Formula; Space group; Theory; Main component Vzz of the EFG tensor at Ba [×10²¹ V/m²]; η of the EFG at Ba; Magnitude of the Ba quadrupole coupling constant [MHz]; Highest NQR transition frequency for Ba [MHz]; Main component Vzz of the EFG tensor at Ge [×10²¹ V/m²]; η of the EFG at Ge
BaGeV₂O₈; P3̄; r2SCAN; -7.72; 0.00; 44.1; 22.0; -0.99; 0.00